Calculations on a polar orthorhombic HfO₂(111) thin film (space group Pca2_1) with silicon-terminated CoSi₂(111) top and bottom electrodes shorted together (6 cation planes thick, fluorite-type CoSi2 strained to fit the film, abrupt single-domain model, polarization counted from cubic fluorite) with r²SCAN+rVV10 (remark: not checked against measurements) yield a mean out-of-plane polar cation–anion displacement δ_z in the bulk crystal of 0.17 Å.
With r²SCAN+rVV10//rev-vdW-DF2, we obtain for solid Zn(C9H16NO)2 (C9H16NO has SMILES CCCCN=C(C)C=C(C)[O-]) (molecular crystal, space group P-1, 2 formula units per primitive cell) (remark: the same calculation in rev-vdW-DF2 missed its lab check on differences between like compounds) an electronic energy change on sublimation (no vibrational terms) of 153.2 kJ mol⁻¹ and an enthalpy of sublimation at 298 K of 149.1 kJ mol⁻¹.
With RPBE-D3//r²SCAN+rVV10, we obtain for SiH₂Cl₂ adsorbed on a bare In₀.₅Ga₀.₅As(110) slab (coverage 0.69 per nm², intact) (remark: the same calculation in r2SCAN+rVV10 missed its lab check; the alloy is an ordered stand-in; at best metastable, as a reacted form is lower in r2SCAN+rVV10) an E_ads (negative for stable adsorption) of -0.45 eV.
With DFT (r2SCAN), we obtain for the jump of one host Ni atom into a neighboring Ni vacancy in Ni2Si in Pnma (2.61 Å jump with fractional vector 0.37, 0, 0.27, from the 4c Ni site whose nearest neighbor is Si at 2.32 Å to the 4c Ni site whose nearest neighbor is Si at 2.29 Å) (remark: not checked against measurements) a migration barrier of 1.37 eV and an energy barrier for the reverse jump of 1.36 eV.
With DFT (r2SCAN), we obtain for boron nitride in F-43m, cubic (in shear on (111) along [11-2], other stresses relaxed) a shortest interatomic distance d(B–N) at the highest stress for pairs that were neighbours before straining of 1.51 Å and a maximum B–N bond length at peak stress (bonds as defined in the unstrained crystal) of 1.70 Å.
Calculations on interstitial Ti in ZrO2 in Pca21 with DFT (r2SCAN) (remark: the spin is unsure; a lower state may be missing) yield a N_unpaired (q = +4) of 0.0, a N_unpaired (q = +3) of 1, a N_unpaired (q = +2) of 2, a N_unpaired (q = +1) of 1, a N_unpaired (q = 0) of 0.0 and a Ti local moment for q = +3 (PAW sphere) of 0.63 Bohr magnetons.
Calculations on an In atom (neighbours O at 2.05, 2.09, 2.15 and 2.40 Å; nearest metal Ga at 2.89 Å; 1.83 Å from the defect) at an O vacancy (charge +1; the missing O was bonded to 1 In and 2 Ga; nearest metals Ga at 1.7 Å, In at 1.8 Å, Ga at 2.5 Å, Zn at 3.4 Å and In at 3.4 Å) in low-density amorphous InGaZnO₄ (5.53 g/cm³) with DFT (r2SCAN) (remark: not checked against measurements; a learned potential made the glass; this method's Ga and In couplings were 30 to 70% too small in two measured radicals; the isotropic part lacks core polarization; this form is never the stable one in HSE06) yield an isotropic hyperfine parameter a for In-115 of 1176 MHz, a ¹¹⁵In HFCC (smallest-magnitude principal component) of 1113 MHz, a ¹¹⁵In HFCC (intermediate-magnitude principal component) of 1124 MHz and a largest-magnitude eigenvalue of the In-115 hyperfine matrix of 1292 MHz.
With rev-vdW-DF2 on r²SCAN+rVV10 geometries, we obtain for an Pb adatom on suspended graphene containing a divacancy (DV) (remark: not checked against measurements; a trap on the path costs more to leave; the highest hop lies on one face, not in the crossing; leaving the opening costs more) an E_b for penetration through the sheet, from the landing site of 0.43 eV.
With HISS, we obtain for an O vacancy near where SiO₂ meets the (11-20) face of 4H-SiC (3.9 Å into the amorphous SiO2 from interface 1, at a site bonded to 2 Si) (remark: one site in one model; not converged with the cell's size; the same calculation in HSE06 missed its lab check) an effective correlation energy U (negative for negative-U behavior), charge state +1 of -2.07 eV.
With hybrid DFT (HSE06), we obtain for Moᵢ in wurtzite gallium(III) nitride (net spin 3 μB at charge +3 and 2 μB at charge +2) (remark: such energies were too low in their lab check) a vertical transition energy for radiative electron capture, initial charge state +3 of 0.95 eV, a vertical excitation energy from the defect level to the CBM, initial charge state +2 of 2.37 eV, a photon energy of vertical emission on hole capture at charge +2, if radiative of 0.84 eV and a vertical photoionization energy for hole emission from charge state +3 of 2.26 eV.
Calculations on an isolated pair of neutral He and Lu atoms (lowest electronic state found, relative to the separate atoms) with scalar-relativistic MP2 (remark: not checked against measurements) yield a potential energy of interaction with the atoms 0.35 Å apart of 647.8 eV, a potential energy of interaction with the atoms 0.4 Å apart of 457.0 eV, a potential energy of interaction with the atoms 0.45 Å apart of 329.4 eV, a potential energy of interaction with the atoms 0.5 Å apart of 241.4 eV, a potential energy of interaction with the atoms 0.6 Å apart of 135.5 eV and a potential energy of interaction with the atoms 0.7 Å apart of 81.04 eV.
Calculations on the aqueous cleavage of the Si-N bond of SiF-NH at a corner of the cage Si4(NH)6, whose other corners bear H (a cluster model of silicon nitride) by HF (3 further explicit waters, etchant at 1 mol/L, associative path) with PBE0-D3(BJ)/SMD//B3LYP-D4 (remark: this method missed its lab check; the change with temperature is unreliable; ωB97M-V's Si-N barriers are far below those from measured etch rates) yield a log10 of the per-bond transition state theory rate in s⁻¹ at 80 °C in 1 M etchant of 6.1.
Calculations on the bcc Mo(110) / Al-terminated θ-CuAl2(110) junction (listed from the bottom up, matched at 15:5 surface cells, strained by up to 2.8%, each crystal's close-packed rows turned from the last one's by 2°) with LAK + Landauer transport (remark: the same calculation in r2SCAN missed its lab check on sharp joins of pure metals; an idealized interface; may not be converged) yield a resistance-area product of 1.39 fΩ m², an average probability that an electron coming from the lower Mo is reflected of 63.3 %, an average electron reflection probability on incidence from the upper CuAl₂ of 51.4 % and a G/A (Landauer) of 0.4141 ×10¹⁵ S/m².
With r²SCAN+rVV10, we obtain for TiO₂:Al,Ta (rutile, 1 Al_Ti + 1 Ta_Ti in 8 f.u.) (lowest arrangement found, (110) film clamped to the lattice of IrO2, space group Cm) (remark: not checked against measurements; for one orientation of the dopants) a relative contribution of O orbitals to the VB edge of 1, a Ti-projected weight of the conduction band edge of 0.90 and an O-projected weight of the conduction band edge of 0.06.
Calculations on Y(Li) in trigonal LN with hybrid DFT (HSE06) yield a nearest-neighbour Y–O distance, charge state +2 of 2.16 Å, a magnitude of the Y displacement from its lattice site for defect charge +2 of 0.31 Å, a nearest-neighbour Y–O distance, charge state +1 of 2.15 Å and a magnitude of the Y displacement from its lattice site for defect charge +1 of 0.26 Å.
With HSE06 ΔSCF on r²SCAN+rVV10 geometries, we obtain for a surface Al atom (bonded to 5 O, and to N of the adsorbate; 1.8 Å below the adsorbate-free surface's top heavy atom) beside intact adsorbed SiH(NMe2)3 on amorphous Al2O3 with 7.2 OH per nm² (coverage 0.90 per nm²) (remark: its lab check passed, but had no case like this; one small patch, and a learned potential made the glass; the surface is metastable, as it has a lower form; its calibration, in a metal, may not carry over) an Al 2p3/2 binding energy (referenced to the vacuum level of the adsorbate-free surface, calibrated to one measured line) of 79.83 eV.